1. rhombohedral ordered AlP₀.₅As₀.₅ (space group R3m, No. 160): DFT (PBEsol) CBM effective mass 0.32 m_e
2. NbRe2 (space group I4/mmm): rev-vdW-DF2 formation enthalpy 0.00 eV atom⁻¹
3. orthorhombic Mo₃Ti (space group Cmmm, No. 65): DFT (r2SCAN) density of electronic states g(E) within roughly 0.2 eV on either side of the Fermi level 0.838 states/eV per atom, Fermi-surface average of vF 4.632 10⁵ m/s, Voigt–Reuss–Hill shear modulus 96.43 GPa, polycrystalline Young's modulus (Hill) 253.1 GPa, direction-averaged Drude plasma frequency 6.567 eV, product of resistivity and electron mean free path, averaged over directions 7.132 10⁻¹⁶ Ω m²
4. cubic FePV (space group F-43m, No. 216): DFT (PBEsol) V/N 12.3 Å^3/atom